Simulation summary

r²SCAN+rVV10 run on Tl3In2O5(OH)5 (Pnma) finished: magnetization M = 0.00 μB per atom
r2SCAN run on NaMgIrH6 (P-43m) finished: magnetization M = 0.00 μB per atom
r²SCAN+rVV10 run on Ga3S4 (Pnnm) finished: magnetization M = 0.00 μB per atom
r²SCAN+rVV10 run on La2Pd2S5 (Amm2) finished: magnetization M = 0.00 μB per atom
r2SCAN run on LaAu3C3 (P2/m) finished: magnetization M = 0.00 μB per atom
r2SCAN run on ZnScNb2N5 (R-3m) finished: magnetization M = 0.00 μB per atom
r²SCAN0 run on α-quartz silicon(IV) oxide (P3221) finished: magnetization M = 0.00 μB per atom
LDA run on Ca3Fe4Sn13 (Pm-3n) finished: magnetization M = 0.00 μB per atom
r2SCAN run on Fe4Rh (I4/m) finished: magnetization M = 2.43 μB per atom; vs experiment: Fe0.8Rh0.2 (alloy): saturation moment per atom = 2.42 μB
r2SCAN run on Sc2MoO5 (P-1) finished: magnetization M = 0.00 μB per atom
r2SCAN run on Ga2RuO6 (Pna21) finished: magnetization M = 0.00 μB per atom
r²SCAN+rVV10 run on GeSiSe4 (Aea2) finished: magnetization M = 0.00 μB per atom